- TiSi2 (Cmcm), free-standing 1.07 nm thick (001) film, 6 atomic layers: PBEsol on rescaled r2SCAN geometries (remark: not checked against measurements) E − E_bulk per atom at 0 K 0.300 eV/atom, effective surface energy γ_eff at 0 K (excess energy per nominal area) 1.83 J/m2
- AlN(10-10), with one OH on each top Al and one H on each top N, gain peak (mostly the C-H stretch of CH3 bonded to N; the higher in wavenumber of 2 such) in the infrared difference spectrum (after less before, reacting groups only, field normal to the surface, 20 cm-1 line width) of the step O-H* + Hf(NMe2)4 → O-Hf(NMe2)3* + HNMe2, 0.9 nm² cell: r2SCAN+rVV10 (remark: noisy force constants; the product may have lower forms) harmonic vibrational wavenumber ν̃ 3067 1/cm
- amorphous oxide of Ga and Zn in the atomic ratio 2:1, Ga atom (bonded to 4 O and 1 H; to 5 O without the defect; 1.76 Å from the defect) at an O vacancy holding two H (charge +2; as one H on metal and a hydroxyl; the missing O was bonded to 2 Ga and 2 Zn; nearest metals Ga at 1.9 Å, Zn at 1.9 Å, Ga at 2.4 Å, Zn at 2.5 Å and Zn at 3.3 Å): r²SCAN (remark: such values missed their lab check; a learned potential made the glass; the sign means little, as η is near 1) ⁷¹Ga C_Q -17.3 MHz, asymmetry parameter of the nuclear quadrupole interaction 0.91
- a 4-layer stack of GaSe in AbbA BaaB AbbA BaaB stacking, sites lettered from the bottom, anions in capitals: r2SCAN+rVV10 (remark: not checked against measurements) calculated band gap 1.73 eV
- NO adsorbed on Cl-precovered Mo(110) with 8.9 Cl atoms per nm², 1.12 nm² cell: rev-vdW-DF2 nearest surface Mo distance from adsorbate N 2.02 Å, nearest surface Mo distance from adsorbate O 2.10 Å, N–O bond distance in the adsorbate 1.42 Å
- amorphous InGaZnO4 (cooled at 3 K/ps), O atom (bonded to 1 In, 1 Ga and 1 Zn; to 1 In, 2 Ga and 1 Zn without the defect; 1.82 Å from the defect) at interstitial H (charge +1; as a hydroxyl; nearest metals Ga at 2.3 Å, Ga at 2.6 Å, In at 2.8 Å, Zn at 2.9 Å and In at 3.0 Å): r²SCAN (remark: not checked against measurements; a learned potential made the glass; includes a lasting rearrangement of the glass; without the cell's charged background, about 0.2 eV higher per unit of positive charge; with the core hole its sign may differ) O 1s binding energy shift in the initial-state approximation, relative to the O mean in the pristine film -0.63 eV, initial-state O 1s core-level shift (CLS) from the same atom's binding energy in the pristine structure -0.75 eV
- Ti5Si3 (pentatitanium trisilicide) (P6_3/mcm), vacancy-mediated migration of In, on Ti's site, paired with a vacancy of Ti: optB86b-vdW on r2SCAN geometries (remark: not checked against measurements; an upper bound; activation energies built on it missed their lab check) migration barrier E_m (∥ [001]) 2.63 eV, upper limit on the migration energy for diffusion in all three dimensions 3.63 eV, E_saddle,max (solute hops) − E_min (solute–vacancy pair) 0.96 eV
- Si DB (3 N back-bonds) with As on the Si site, Si3N4 on polar Al0.25Ga0.75N, near-interface, 1.0 Å into the amorphous Si3N4 from interface 2, the N face, (000-1), of Al0.25Ga0.75N against Si3N4: r²SCAN (remark: one site in one model; not checked against measurements) passivation reaction energy (negative if exothermic) exchanging atoms with grey As and Si (Fermi level at mid-gap of Al0.25Ga0.75N) 2.29 eV
- SrHfO3 (perovskite, 8 f.u.) with 1 Bi-for-Sr and 1 Li-for-Sr substitutions, lowest arrangement found, stress-free, space group Pm: r2SCAN+rVV10 (remark: not checked against measurements) mean distance between hafnium and its coordinating neighbours 2.078 Å, minimum first-shell bond length R_min of Hf 2.022 Å, effective coordination number of Hf 5.9, maximum hafnium offset with respect to its site in the ideal structure 0.10 Å, maximum oxygen offset with respect to its site in the ideal structure 0.50 Å
- ZrSiO4 in non-crystalline form, one H2 molecule, at one cell's bottleneck, in a ring of 3 Zr, 3 Si and 6 O atoms, centred 1.27 Å from the nearest atom of the undisturbed glass, closest contact H to O 1.94 Å: r2SCAN+rVV10 (remark: not checked against measurements; a learned potential made the glass; bonds of the glass change) overall permeation barrier along the optimal minimum-energy path (MEP) through the glass, referenced to the isolated gas species 1.35 eV, diffusion activation energy E_D (maximum along the most favourable pathway through the glass, measured from the most stable site) 1.41 eV, ZPE correction to the activation energy of permeation 0.14 eV
- wurtzite gallium nitride (P6_3mc), (Ca_Ga–Mn_Ga) defect complex, charge -1, spin 2, about Cs symmetry, nucleus: Ga with 4 N at 1.92 to 1.96 Å, 3.21 Å from the atom with the most spin, mean of 2 alike: PBEsol on HSE06 geometries ⁶⁹Ga quadrupole coupling constant -4.47 MHz, spin-up minus spin-down electron count in the atom's Voronoi cell 0.016 electrons
- 4H-silicon carbide (P6_3mc), (Mg_Si–C_i) defect complex, 4H polytype, charge +1, spin 1/2, on the quasi-cubic site of Si, about Cs symmetry, nucleus: Si with 4 C at 1.87 to 1.95 Å, 3.04 Å from the atom with the most spin, mean of 2 alike: DD-PBE0 on HSE06 geometries spin-up minus spin-down electron count in the atom's Voronoi cell 0.016 electrons
- Si- and Ce-codoped o-Hf0.5Zr0.5O2 (Pca2₁), Si at 3.12% and Ce at 3.12% of the cation sublattice, stress-free, one quasi-random Hf15Zr15SiCeO64 cell, uniform polarization reversal with the polar and spacer layers swapping roles: GGA-PBEsol (remark: not checked against measurements; another path to the same state is lower) energy barrier for polarization reversal 78.8 meV per formula unit
- Al2O3 on cation-terminated In0.5Ga0.5As(001), O atom (bonded to 1 Al at 1.80 Å, 1 Ga at 2.00 Å and 1 In at 2.14 Å; 5.0 Å from the defect's centre; 0.1 Å into the amorphous Al2O3 from the interface) at an O vacancy (charge 0; at the interface) in a stack: PBEsol ΔSCF on HSE06 geometries (remark: atoms' shifts narrowly missed their lab check; one small model of the interface; the alloy is an ordered stand-in; includes a wider rearrangement of the stack; its carriers may lie in a trap of the stack's own; atoms move off their sites) defect-induced shift in the O 1s binding energy of the same atom 0.85 eV, initial-state contribution to the O 1s core-level shift relative to the same atom without the defect 1.01 eV, ΔE_B^final(O 1s), screening term only, vs. the same atom without the defect -0.16 eV
- Zr-site-substituted SrZrO3 in the perovskite structure (6 Hf per 8 f.u.), one quasi-random cell, stress-free, space group P21/m, pseudocubic axes a ≤ b ≤ c: PBEsol on r2SCAN+rVV10 geometries (remark: not checked against measurements) a-axis Born effective charge averaged over the Zr atoms 5.96 e, mean Born effective charge Z*_bb of Zr 5.73 e, mean Born effective charge Z*_cc of Zr 5.84 e, a-axis Born effective charge averaged over the O atoms -2.75 e, mean Born effective charge Z*_bb of O -2.76 e, mean Born effective charge Z*_cc of O -2.76 e
- aqueous cleavage of the Si-N bond of Si(SiH3)2(NH2)-NHSiH3 (a cluster model of silicon-rich nitride) by water, 3 further explicit waters, in pure water, associative path: r2SCAN-D4/SMD//B3LYP-D4 (remark: this method missed its lab check; ωB97M-V's Si-N barriers are far below those from measured etch rates) ΔG‡ at 25 °C (maximum rise in G from the reactants or any prior minimum) 64.0 kJ mol⁻¹, log10 k (Eyring, per bond, k in s⁻¹, 25 °C, pure water) 1.6